Calculated properties

When the SiH(CH3)3* → SiH(CH3)2* + CH3* step on acac-precovered Ru(0001) (2.5 acac nm⁻²) (1.59 nm² cell, acac: acetylacetonate) is calculated with harmonic transition-state theory on optB88-vdW//rev-vdW-DF2 (remark: the same calculation in rev-vdW-DF2 missed its lab check on clean surfaces' barriers; the saddle has no imaginary mode on a rigid slab; DFT didn't follow the whole path; an earlier saddle may be higher; may be too fast, as any rise to the separated fragments isn't counted), the log10(k1/s⁻¹), forward step, T = 200 °C is 0.8, the log10(k1/s⁻¹), forward step, T = 300 °C is 2.3 and the log10(k1/s⁻¹), forward step, T = 400 °C is 3.4.
We ran rev-vdW-DF2 on H atom on the mixed Al/Co-terminated CoAl(110) surface carrying 13.2 extra Al per nm² (periodic surface cell of 0.91 square nanometres) (remark: the surface itself rearranges) and found that its minimum adsorbate–surface H–Al distance is 1.81 angstrom.
We ran r2SCAN+rVV10 on the reaction MoO2Cl2 → MoO2Cl* + Cl* (dissociative adsorption) on bare cubic TaN(100), distorted (1.54 nm² simulation cell) (remark: its electronic state is in doubt; other bonds change too; the ideal slab's distortion is peculiar to this cell; the saddle may be that of another motion) and found that its transition-state interatomic distance of the Mo–Cl bond broken in the reaction is 3.82 angstrom and its lower bound on the imaginary vibrational wavenumber of the transition state is 70 cm^-1.
We ran PBEsol at r2SCAN's lattice on a N-for-O substitution complexed with the H interstitial (N_O–H_i) in rutile germanium dioxide (charge 0, Cs symmetry, local vibrational mode: the 2nd highest of 3, a bend or wag of H across its bond to N) and found that its harmonic wavenumber ν̃ is 1307 cm^-1.